Calculated properties

r2SCAN+rVV10 gives the titanium vanadium telluride TiV2Te6 in C2/m, No. 12 a plasma frequency ωp of 2.47 eV, a vF,rms of 3.80 ×10⁵ m/s, a ρλ of 38.4 ×10⁻¹⁶ Ω m², a ħω_p,min of 1.85 eV, a maximum plasma frequency of 2.94 eV and a resistivity scaling figure of merit ρλ for the best axis of 28.3 ×10⁻¹⁶ Ω m². r2SCAN meta-GGA predicts that the calcium platinum nitride Ca3PtN in Pnma, No. 62 has a ρλ figure of merit along the worst transport axis of 25.9 ×10⁻¹⁶ Ω m².